formula	symmetry	case	theory	result
Li₂Mn₃TaO₈	C2/m	-	PBE+U	magnetic moment 0.29 Bohr magnetons per atom
Pb₂STe	R3̄m	-0.5% (112̄0) biaxial strain	PBEsol	V/N 29.1 Å³/atom